[DFT-r2SCAN] AlNiTa (P-6m2, hexagonal): density = 10.32 g/cm³, mean distance to the nearest neighbour = 2.533 Å, lattice constant a = 4.159 Å, lattice constant c = 2.864 Å, mean distance from the Al site to its 3 nearest neighbours = 2.401 Å